DFT results

r2SCAN+D4 gives AgGeI3 (space group P3m1) a magnetic moment per atom of 0.00 μB per atom. r2SCAN predicts that MnCr3S5Br (space group Cm) has a mean atomic volume of 18.9 Å^3/atom. r2SCAN gives Na4CrSeCl3 (space group P4/nmm) a mean atomic volume of 21.8 Å^3/atom. r2SCAN gives the Sc-Co compound Sc2Co (space group No. 140) a density of 4.40 g/cm³, an energy relative to competing phases of 63 meV per atom and a density of states at the Fermi level of 0.97 per eV per atom. Measurements on LiF (Fm-3m) find a band gap of 13.6 eV (direct). DD-r2SCANH gives the lithium fluoride LiF (space group No. 223) a calculated bandgap energy of 13.56 eV. HSE06 predicts that the rubidium thallium indium hydride Rb2TlInH4 (space group No. 26) has a mean atomic volume of 24.4 Å^3/atom. r2SCAN+rVV10 predicts that BiMnSe2Br (space group C2/m) has a density of 6.50 g/cm³ and a cohesive energy (E_coh) of 3.36 eV per atom. rev-vdW-DF2 gives HPO2F2 (space group No. 36) a heat of formation of -2.08 eV per atom.